First-principles data

Q: What does DSH give for a neutral vacancy on the phosphorus sublattice (VP) (site 4 of 5) in B$_6$P$_5$As (space group Cm) (24-atom supercell) (remark: doubtful: the cell, or its vacuum, may be too small for this result)?
A: The theoretical largest eigenvalue gap in the neighborhood of the Fermi level is 1.579 eV and the theoretical highest occupied to lowest unoccupied eigenvalue gap is 1.579 eV.

Q: What does WC give for MnRhSb (110) (space group F-43m) (8.5 Å thick film) (remark: doubtful: it includes the strain energy of another functional's geometry)?
A: The γ$_{surf}$ is 1.4 J m⁻².

Task: estimate the DFT-HSE06 result for the (100) surface of Eu2CN2Cl2 (space group C2/m) (9.4 Å film).
Answer: theoretical band gap 1.9 eV

Task: estimate the DFT-PBEsol result for TiV$_2$C$_2$ (space group Immm).
Answer: electronic density of states near the Fermi level (within about 0.2 eV) 0.394 states/eV per atom, G$_H$ 149.4 GPa, isotropic Young's modulus in the Voigt–Reuss–Hill (VRH) scheme 364.7 GPa, ν$_H$ 0.221, v$_L$ (polycrystal) 8.841 km s⁻¹ and polycrystalline shear wave velocity 5.294 km s⁻¹

Q: What does DFT-PBEsol give for La$_3$Ni$_4$Si$_2$ (space group C2/m)?
A: The electronic density of states near the Fermi level (within about 0.2 eV) is 0.785 states/eV per atom, the G$_H$ is 26.51 GPa, the isotropic Young's modulus in the Voigt–Reuss–Hill (VRH) scheme is 72.17 GPa, the ν$_H$ is 0.361, the v$_L$ (polycrystal) is 4.207 km s⁻¹ and the polycrystalline shear wave velocity is 1.961 km s⁻¹.

Task: estimate the DFT-PBEsol result for Cd$_4$Sn$_3$GeAs$_8$ (space group I-4m2).
Answer: theoretical band gap 0.0 eV

Task: estimate the DFT-r2SCAN result for a neutral vacancy on the niobium sublattice (VNb) in NbPd$_9$Al$_2$ (space group P4/mmm) (48-atom supercell) (remark: doubtful: the cells may differ in a second way, such as a distortion that only some of them made, so their differences needn't come from the stated change).
Answer: electronic density of states near the Fermi level (within about 0.4 eV) 0.523 states/eV per atom

Q: What does PBEsol+DMFT give for Sc2PdAg (space group Fm-3m)?
A: The max. long-lived d moment (PM state) is 0.006 Bohr magnetons and the highest instantaneous on-site magnetic moment of the d electrons is 0.744 Bohr magnetons.

Task: estimate the DFT-r2SCAN result for Cs$_2$Po$_5$ (space group C2/m).
Answer: closest atom–atom distance 3.079 Å

Task: estimate the DFT-r2SCAN result for ordered Mg$_{0.5}$Zn$_{2.5}$Hf$_2$ (110) (space group P4/mmm) (6.9 Å thick film).
Answer: work function 4.2 eV

Task: estimate the DFT-HSE06 result for MgCo (space group Fd-3m).
Answer: electronic density of states near the Fermi level (within about 0.4 eV) 0.434 states/eV per atom, degree of spin polarisation around E$_F$ -38.47 % and largest atomic spin magnetic moment 2.289 Bohr magnetons

Task: estimate the optB88-vdW result for TiPd$_2$ (001) (space group I4/mmm) (12.9 Å thick film) (remark: doubtful: it includes the strain energy of another functional's geometry).
Answer: γ$_{surf}$ 1.8 J m⁻²

Task: estimate the DFT-HSE06 result for tungsten-site titanium (TiW) in HfTaW$_2$Si$_2$ (space group Fmm2) (8.33% Ti-doped).
Answer: electronic density of states near the Fermi level (within about 0.4 eV) 0.493 states/eV per atom

Q: What does r²SCAN+SOC give for a neutral Nb vacancy (site 3 of 3) in ZrNb3C3 (space group R3m) (28-atom cell)?
A: The electronic density of states near the Fermi level (within about 0.4 eV) is 0.491 states/eV per atom.

Q: What does DFT-r2SCAN give for the (100) surface of TaNb2CrN2 (space group P4/nmm) (9.2 Å film)?
A: The γ$_{surf}$ is 2.9 J m⁻².

Q: What does vdW-DF-cx give for a thin (110)-oriented layer of ZrAu$_2$ (around 10 Å in thickness)?
A: The electronic density of states near the Fermi level (within about 0.2 eV) is 0.494 states/eV per atom.

Task: estimate the vdW-DF-C09 result for LaAg8Te6 (space group R-3).
Answer: electronic density of states near the Fermi level (within about 0.4 eV) 0.395 states/eV per atom

Task: estimate the MACE-MPA-0 (machine-learned potential) result for Cu$_2$HgSnSe$_2$S$_2$ (space group Fmm2).
Answer: G$_H$ 17.94 GPa, isotropic Young's modulus in the Voigt–Reuss–Hill (VRH) scheme 48.45 GPa, Γ-point frequency of the computational cell's topmost phonon branch 283.1 cm^-1, energy relative to the composition-weighted average of Cu$_2$HgSnSe$_4$ and Cu$_2$HgSnS$_4$ in their I-42m forms 3.315 meV atom⁻¹, ν$_H$ 0.350 and v$_L$ (polycrystal) 3.644 km s⁻¹

Q: What does DFT-HSE06 give for tin-site arsenic (AsSn) (site 3 of 3) in AuCu$_7$Sn$_8$ (space group P2/m) (substitution level 1/16)?
A: The electronic density of states near the Fermi level (within about 0.4 eV) is 0.290 states/eV per atom.

Task: estimate the HSE06+D3 result for SbS2 (space group C2/m).
Answer: volumetric mass density 4.235 g/cc, mean NN distance 2.313 Å, a 15.17 Å, lattice constant b 3.892 Å, lattice constant c 11.82 Å and interaxial angle β in the conventional cell 123.3 degrees

Task: estimate the DFT-PBEsol result for phosphorus-site arsenic (AsP) in Nb$_4$CoP (space group P4/mcc) (substitution level 1/4).
Answer: ΔE$_{sub}$ 1.1 eV

Task: estimate the DFT-PBEsol result for the neutral phosphorus self-interstitial (P$_\text{i}$) in Y$_4$ScP$_5$ (space group I4/m) (30-atom supercell).
Answer: electronic density of states near the Fermi level (within about 0.4 eV) 0.207 states/eV per atom

Task: estimate the optB88-vdW result for a neutral vacancy on the sulfur sublattice (VS) (site 2 of 9) in a sheet of HfSn$_4$S$_9$Se (30-atom supercell) (remark: doubtful).
Answer: conduction band minimum below the vacuum level 5.4 eV

Q: What does DFT-r2SCAN give for Ru$_2$Ni (space group Cmcm)?
A: The electronic density of states near the Fermi level (within about 0.2 eV) is 1.089 states/eV per atom.